SnSe2 (R-3m) by PET-MAD-S 1.6 (machine-learned potential) (remark: doubtful: it includes the strain energy of another functional's geometry) -> ΔE_f -0.41 eV atom⁻¹ [expt.: SnSe2 (P-3m1): formation enthalpy -125 kJ/mol (298 K)]
tetragonal Rb₂InAuH₆ (I4/mmm) by PET-MAD-S 1.6 (machine-learned potential) -> ΔE_f -0.09 eV atom⁻¹
cubic Zr₃Cu (Pm-3m) by r2SCAN -> ΔE_f 0.07 eV atom⁻¹
orthorhombic Cr₆FePd₅ (Immm) by SCAN+rVV10 (remark: doubtful: it includes the strain energy of another functional's geometry) -> ΔE_f 0.30 eV atom⁻¹
orthorhombic NiAu₄Cu₃ (Pmmm) by PET-OMat-S (machine-learned potential) -> ΔE_f -0.03 eV atom⁻¹
orthorhombic InAu₂Sb₃ (Imm2) by PET-OMat-S (machine-learned potential) -> ΔE_f -0.02 eV atom⁻¹
triclinic HfPd₃Te₂Se₆ (P1) by r2SCAN -> ΔE_f -0.55 eV atom⁻¹
YSi3 (I4/mmm) by PBEsol -> ΔE_f -0.46 eV atom⁻¹
Y2SeO5 (Aem2) by MACE-MPA-0+D3(BJ) (machine-learned potential) -> ΔE_f -2.80 eV atom⁻¹
MnNi8Cu2 (C2/m) by PBEsol -> ΔE_f -0.01 eV atom⁻¹
rhombohedral Mg₃Y₄Sn (R-3m) by PBEsol -> ΔE_f -0.31 eV atom⁻¹
rhombohedral Mg₃SnSe₂Te₂ (R3m) by PET-MAD-S 1.6 (machine-learned potential) -> ΔE_f -0.96 eV atom⁻¹
rhombohedral Al₆SbAs₅ (R3) by PBEsol+D3(BJ) (remark: doubtful: it includes the strain energy of another functional's geometry) -> ΔE_f -0.29 eV atom⁻¹
monoclinic Ge₃Sn₂S₃Te₂ (Cm) by PBEsol -> ΔE_f -0.25 eV atom⁻¹
LiAg2Cl3 (Cmcm) by revTPSS -> ΔE_f -0.83 eV atom⁻¹
orthorhombic LaScPtNiZn₄ (Amm2) by r2SCAN -> ΔE_f -0.52 eV atom⁻¹
orthorhombic Co₃Mo₃Pt₂ (Pmm2) by PBEsol -> ΔE_f -0.05 eV atom⁻¹
Cs2TlAs (Amm2) by WC -> ΔE_f -0.31 eV atom⁻¹
cubic Lu₂Ni₂O₇ (Fd-3m) by r2SCAN -> ΔE_f -2.29 eV atom⁻¹
tetragonal Ta₄Ru₅ (I4/mmm) by optB86b-vdW (remark: doubtful: it includes the strain energy of another functional's geometry) -> ΔE_f -0.24 eV atom⁻¹
monoclinic TiTaNb₂W₄ (C2/m) by PBEsol -> ΔE_f -0.04 eV atom⁻¹
orthorhombic CaNiSi₂ (Cmmm) by SCAN (remark: doubtful: it includes the strain energy of another functional's geometry) -> ΔE_f -0.57 eV atom⁻¹
TaNb5As6 (Amm2) by PBEsol -> ΔE_f -0.72 eV atom⁻¹
trigonal TiW₂O₈ (P-3m1) by N12 (remark: doubtful: it includes the strain energy of another functional's geometry) -> ΔE_f -2.28 eV atom⁻¹